formula; symmetry; theory; frequency of the lowest Γ-point optical mode (negative values denote imaginary frequencies) [cm^-1]
WCoSi2; P4/mmm; MACE-MPA-0 (machine-learned potential); 88.89
Ag2 Cu7 Ni1 Pd2; Pmm2; MACE-MPA-0 (machine-learned potential); 69.57
PbBi2Te4; I-4m2; GFN1-xTB (tight binding); -94.15
Sb2Te3; R-3m; LDA; 52.33